## SnBiSbSe₄ in R3m, neutral tin on the selenium site (next to 3 Bi and 3 Sb), 28-atom supercell
DFT-LDA results
theoretical HOMO-LUMO gap: 0.000 eV

## zincblende gallium(III) antimonide in F4̄3m, substitutional tin impurity at the antimony site, 1 of 16 replaced
GGA-PBE results
theoretical HOMO-LUMO gap: 0.000 eV

## Hg₄SeS₃ in P4̄3m, substitutional phosphorus impurity at the sulfur site, 1 of 12 replaced
optB88-vdW results
theoretical HOMO-LUMO gap: 0.000 eV

## zinc-blende MgSe in F-43m, Fe substituting for Mg, 1 in 27
r²SCANh results
theoretical HOMO-LUMO gap: 2.392 eV
total magnetic moment per cell: 4 μ_B
largest atomic spin magnetic moment: 3.513 μ_B

## graphite (carbon) in P6₃/mmc, neutral vacancy (site 2 of 2), 48-atom supercell
HSE results
theoretical HOMO-LUMO gap: 0.000 eV

## MgPbO₂ in P4mm, neutral vacant lead site, 32-atom supercell
DFT-LDA results
theoretical HOMO-LUMO gap: 0.715 eV

## WMo₃Se₈ in Pmm2, substitutional iron impurity at the molybdenum site (site 2 of 3), 1 of 6 replaced
GGA-PBE results
theoretical HOMO-LUMO gap: 0.047 eV

## BiSbSeTe₂ in Pm, substitutional phosphorus impurity at the tellurium site (next to 2 Bi and 1 Sb), P doping level: 25%
GGA-PBE results
theoretical HOMO-LUMO gap: 0.000 eV